According to r²SCAN molecular dynamics, the recoil ejection of O from the surface of aluminum (100) (clean starting surface, added oxygen coverage 6.3 nm⁻²) (single trajectory, topmost O bonded to 3 Al atoms of the slab and given 11.14 eV of kinetic energy along the outward normal, 1.27 nm² supercell, T = 0 K) has a force pulling the O back (at 53.33 fs) of 0.41 eV/Å and a force pulling the O back (at 66.39 fs) of 0.21 eV/Å. At the r²SCAN molecular dynamics level, the recoil ejection of O from the surface of pristine Cu2O(111) (7.456 eV primary knock-on atom O, 1.14 Å deeper than the outermost atom, 4 O–Cu bonds to the slab, directed along the normal toward vacuum, 1.24 nm² cell, 0 K, one simulation) shows a force pulling the O back (at 65.62 fs) of 0.47 eV/Å and a force pulling the O back (at 86.62 fs) of 0.14 eV/Å.